DFT results

wurtzite MgTe (P63mc), wavelength: 355, thickness: 2000, diameter: 50, bias: 3, gap: HSE06, bands: semilocal | a photodiode's simulation (drift-diffusion, with HSE06's gap and AMSET on r2SCAN's bands) | quantum efficiency at a wavelength of 355 nm: 99 %
hexagonal CdS | a photodiode's simulation (drift-diffusion, with HSE06's gap and AMSET on r2SCAN's bands) | quantum efficiency at a wavelength of 355 nm: 100 %